According to PBEsol, Bi3Se3O (P63/m) (remark: doubtful) has a density of states within about 0.4 eV of the Fermi level of 0.320 states/eV per atom.
According to r2SCAN, Co6PtGe4 (P3m1) (+3% biaxial strain in the (0001) plane) (remark: doubtful: this method may have relaxed the cell to another structure than the given one) has a density of states within about 0.4 eV of the Fermi level of 0.547 states/eV per atom, a spin polarisation near the Fermi level of -33.12 %, a largest spin moment on one atom of 1.988 μB, an energy relative to the unstrained cell of -2.017 meV/atom and a mean in-plane stress, positive in tension of 3.881 GPa.
According to PBEsol, CdCu₂Se₄Si (Ama2) (at the lattice parameters of Cu₂CdSiS₄) has a density of states within about 0.4 eV of the Fermi level of 0.226 states/eV per atom.
According to PBEsol, Nb₂ReSe₈W (Pmm2) has a density of states within about 0.4 eV of the Fermi level of 0.493 states/eV per atom and a largest spin moment on one atom of 0.000 μB.
At the PBEsol level, ZrTaCSn (P3m1) (P3m1 order with 17% unlike pairs) shows a density of states within about 0.4 eV of the Fermi level of 0.443 states/eV per atom.
According to HSEsol, Al₅Co₆Si (Cmmm) has a density of states within about 0.4 eV of the Fermi level of 0.280 states/eV per atom, a spin polarisation near the Fermi level of 27.82 % and a largest spin moment on one atom of 0.739 μB.
At the PBEsol level, MnNiAg6 (I4/mmm) (at 12 GPa) shows a density of states within about 0.4 eV of the Fermi level of 0.584 states/eV per atom and a largest spin moment on one atom of 3.913 μB.
At the LDA level, CrMo₂N₅W₂ (P3m1) (at a pressure of 15 GPa) shows a density of states within about 0.4 eV of the Fermi level of 0.607 states/eV per atom.